## a-InGaZnO4 (cooling rate 270 K/ps), O atom (bonded to 1 In and 2 Ga at 1.83 to 2.17 Å), defect-free, quenched sample 6
LAK on r²SCAN geometries results
remark: such values missed their lab check; a learned potential made the glass
NQCC C_Q for ¹⁷O: 4.14 MHz